Computed values

Calculations on the band of the O-H stretch of weakly hydrogen-bonded OH bonded to Si (one mode per cell) at the reacting site before the step Ta-O-H* + HfCl4 → Ta-O-HfCl3* + HCl (earlier: TaCl5 binds at O-H and loses Cl as HCl, then H2O replaces the grafted group's Cl with OH, releasing HCl (four times)) on α-cristobalite SiO2(101) with 4.9 single silanols per nm² (1.6 nm² cell) with DFT (PBEsol) (remark: not checked against measurements; rough, from few k-points) yield an absolute IR intensity A per cell (E ∥ surface, both directions summed) of 560 km/mol.

Calculations on a metal-ferroelectric-metal stack of (111)-oriented Pca2_1 Hf0.5Zr0.5O2 and Pt(111) electrodes at zero bias (6 cation planes thick, ordered alloy, fcc Pt strained to fit the film, abrupt single-domain model, polarization counted from cubic fluorite, with Nb in place of all the outermost cations and 1/2 O added for each outermost cation at its top interface, polarized away from the top interface) with LDA on r²SCAN+rVV10 geometries (remark: not checked against measurements; an electrode reconstructed) yield an internal electric field along the film normal (positive along the polarization) of 2.6 MV/cm.

Calculations on phosphorus trapped by the silicon vacancy in IrSi (iridium silicide) in Pnma (P coordination: 6 Ir + 2 Si) with RPBE on rescaled r²SCAN geometries (remark: not checked against measurements; the lowest interstitial has a host atom off its site, which may take a high barrier to reach; in the undisturbed crystal it would dissolve less, bind to vacancies more strongly and perhaps move faster) yield a vacancy trapping energy of interstitial phosphorus neglecting zero-point energy (positive when trapping is favorable) of 4.82 eV and a vacancy trap binding energy for the phosphorus interstitial (attraction positive, r2SCAN ZPVE included) of 4.83 eV.

With r²SCAN + harmonic transition-state theory, we obtain for an O vacancy defect near the interface of an amorphous SiO2 film with a β-Ga2O3(-201) substrate (2.9 Å into the β-Ga2O3 from interface 1, total charge 0, reaction: the O vacancy + H2 → 2 H on its cations) (remark: one path at one site in one model; only H's modes are counted, with one too many at the saddle; no tunnelling; not checked against measurements) a H/D KIE for the forward step at 125 °C of 1.7, a H/D KIE for the forward step at 400 °C of 1.5, a KIE (k_H/k_D) of the reverse reaction at 125 °C of 1.2 and a KIE (k_H/k_D) of the reverse reaction at 400 °C of 1.1.

Calculations on an Au-for-Ga substitution (Au_Ga) in CuAu-I ordered In0.5Ga0.5As (ordered alloy, lowest-energy configuration for each charge state) with DD-r²SCAN (remark: the spin is unsure; not checked against measurements) yield an acceptor ionization energy (1−/0) of 0.34 eV, a pressure coefficient of ε(0/-1) − E_V of 7 meV/GPa and a d[E_C − ε(0/-1)]/dP of 92 meV/GPa.

Calculations on Ag on Zn's site next to Na on Zn's site in wurtzite ZnO in P63mc (charge -1, spin 1/2, about Cs symmetry, nucleus: Na with 4 O at 2.17 to 2.25 Å, part of the defect, 2.96 Å from the atom with the most spin) with PBEsol on HSE06 geometries (remark: sensitive to the k-mesh) yield a ²³Na quadrupolar coupling constant C_Q of 1.37 MHz and a spin-up minus spin-down electron count in the atom's Voronoi cell of 0.004 electrons.

With PBEsol on r²SCAN geometries, we obtain for interstitial Na diffusion in MoP (molybdenum phosphide) in P-6m2 (remark: not checked against measurements) a 3D migration barrier of 0.76 eV and a highest saddle-point energy along the Na diffusion path relative to bulk Na of 8.46 eV.

With r²SCAN+rVV10//rev-vdW-DF2, we obtain for the reaction 1/2 [NiCl2]2(g) + 5/2 SiH4(g) → NiSi2(s) + 1/2 SiCl4(g) + 5 H2(g) (remark: this method missed its lab check, putting depositions too far uphill) a reaction energy without zero-point or thermal corrections of -3.61 eV, a Gibbs free energy of reaction at 200 °C and 1 bar partial pressure of each gas of -4.69 eV, a Gibbs free energy of reaction at 300 °C and 1 bar partial pressure of each gas of -4.88 eV and a Gibbs free energy of reaction at 400 °C and 1 bar partial pressure of each gas of -5.09 eV.

With PBE0-D3(BJ)//ωB97X-D3(BJ), we obtain for the gas-phase dissociative electron ionization SiCl3(hmds) + e⁻ → SiCl3⁺ + hmds + 2 e⁻ (hmds: bis(trimethylsilyl)amido) (remark: not checked against measurements) a reaction threshold energy from thermochemistry at 0 K of 12.59 eV.

Calculations on polar orthorhombic Hf0.5Zr0.5O2 (space group Pca2_1) with 12.5% of the cations replaced by La and 6.25% by Mo (zero stress, one Hf13Zr13La4Mo2O64 special quasirandom structure (SQS)) with DFT-LDA yield a mean static relative permittivity at constant strain of 29.7, an ε_aa(0) at fixed strain, a being the long axis of 22.2, an ε_22(0), electronic plus ionic, at fixed strain of 33.6 and a static relative permittivity ε_r along the polar c-axis at constant strain of 33.3.

Calculations on splitting of SiI3OCH(CH3)2* into CH3CH(CH3)O* + SiI3* on the mixed silicon/titanium-terminated Ti5Si3(0001) surface with r²SCAN+rVV10//rev-vdW-DF2 (remark: the same calculation in rev-vdW-DF2 missed its lab check; run without spin, with rev-vdW-DF2's change with spin added; the program warned about an electronic state; an adsorbate has partly split; it probably has a faster way to split; further bonds break past the saddle) yield an E_a from the adsorbed reactant of 0.67 eV.

With ωB97M-V/C-PCM//B3LYP-D4, we obtain for the reaction of SiH(OH)2-SiH3 with H2O2/HF in water (Si-Si bond oxidation, silicon cluster model) (stepwise oxidation mechanism, with 3 additional explicit waters, etchant as a preformed complex at 1 M) (remark: this method missed its lab check) a free energy of activation ΔG_act (25 °C, max. rise from reactants or any prior minimum) of 93.6 kJ mol⁻¹ and a per-bond log10 TST rate (rate in s⁻¹) for 1 M preassociated etchant at T = 25 °C of -3.6.

Calculations on an O atom (neighbours In at 2.17 Å (which has 5 O), In at 2.19 Å (5 O), In at 2.26 Å (4 O), In at 2.32 Å (5 O); 2.41 Å from the defect) at an O vacancy (charge 0; the missing O was bonded to 3 In; nearest metals In at 1.6 Å, In at 1.8 Å, In at 2.3 Å, Ga at 3.6 Å and In at 3.8 Å) in amorphous In-Ga oxide (In:Ga = 3:1) with r²SCAN with a full core hole (remark: such values missed their lab check; a learned potential made the glass) yield a shift in the O K-edge absorption threshold with respect to the same atom without the defect of -0.38 eV and an E_centroid(with defect) − E_centroid(without defect) for the same atom's O K-edge absorption of -0.14 eV.

With r2SCAN meta-GGA, we obtain for the Mo primary knock-on atom (PKA) in MoS2 (molybdenum sulfide) (2H stacking, 6 S nearest neighbours, 0 K, 150-atom cell with r2SCAN+rVV10 lattice parameters, initial velocity roughly 3° from [10-10], at 65° to a bond, line of flight passing 1.4 Å from the Mo atom 2.8 Å ahead, individual trajectory for a 51.4 eV recoil) (remark: not checked against measurements; run without spin, though a magnetic state lies lower) an excess energy of the relaxed damaged cell over the undamaged cell of 9.20 eV.

With transition-state theory on PBEsol with r²SCAN+rVV10's prefactor, we obtain for an individual Nb atom on the (110) surface of Cu (remark: the same calculation in r2SCAN+rVV10 missed its lab check on barriers; the adatom is metastable, as it's lower once it enters or rearranges the surface; functionals disagree on its spin; the prefactor is assumed, and may be tenfold off; only a scale, as the barrier is under 3 kT) an atomic exchange rate per path, adatom with surface atom, at 250 °C of 1.1e+11 s⁻¹ and an atomic exchange rate per path, adatom with surface atom, at 400 °C of 2.1e+11 s⁻¹.

With rev-vdW-DF2, we obtain for the reaction CH3N(CH2)CH2CH2N* → CH2N(CH2)CH2CH2N* + H* on Al-terminated Ni2Al3(10-11) a TS C···H distance (bond cleavage) of 1.56 Å, an abs(ν_imag) at the TS, rigid slab of 1383 cm^-1, a net charge on the adsorbate at the saddle point (Bader partitioning) of -3.41 e and a zero-point energy correction to the forward activation energy of -0.22 eV.